Calculated properties

At the PBE level, monoclinic ordered Ba0.5Sr0.5Ga4 (space group C2/m) (-2% [100] uniaxial strain) shows a mean atomic volume of 23 Å³ per atom. At the PBEsol level, In2AlAs3 (space group I-4m2) (-3% uniaxial strain along [110], other dimensions held) (remark: without LO-TO splitting) shows a top zone-centre optical mode of 354 cm-1. At the PET-OMAD-S (machine-learned potential) level, monoclinic ordered Si0.5Sn0.5 (space group Cm) (+1% biaxial strain parallel to (100)) shows a mean atomic volume of 27 Å³ per atom. At the HSE06 level, tetragonal CdFeMg2O4 (space group P4/mmm) shows a total magnetic moment per atom of 0.5 μB per atom. According to SevenNet-0 (machine-learned potential), InGaAlP3 (space group Cm) (-3% uniaxial strain along [010]) has a mean atomic volume of 22 Å³ per atom. According to PBEsol, YGa3N4 (space group Pm-3m) has a D_calc of 6.640 g/cm³, a nearest-neighbor distance averaged over all atoms of 2.229 angstrom, a lattice parameter along the a axis of 4.457 angstrom and an average of the 6 shortest interatomic distances from the Ga site of 2.229 angstrom. At the r2SCAN level, tetragonal CNNb2 (space group P4/mmm) (+3% [100] uniaxial strain) shows a c of 4.428 angstrom, a D_calc of 7.901 g/cm³, a nearest-neighbor distance averaged over all atoms of 2.214 angstrom, a minimum first-shell distance around N of 2.214 angstrom, a longest N–X distance (X = first-shell neighbor) of 2.243 angstrom and an average Poisson strain of -0.799 %. According to LDA, cubic CCd2 (space group Fm-3m) has a bulk modulus K of 112 GPa. According to PBE, cubic CdPbZn2 (space group F-43m) has a Fermi-surface average of vF of 9.990 10⁵ m/s. According to LDA, tetragonal ordered Sn0.5Si0.5O2 (space group I4_1md) has a heat of formation of -2.5 eV atom⁻¹. At the PBE level, tetragonal Ba2O6SnTi (space group P4/mmm) shows a heat of formation of -2.6 eV atom⁻¹. At the PET-MAD-S 1.6 (machine-learned potential) level, In2Ga2AlAs5 (space group R3m) (+3% biaxial strain in the (0001) plane, other dimensions held) shows a strain energy per atom of 19.38 meV/atom and an average in-plane normal stress (+ tensile, − compressive) of 3.917 GPa.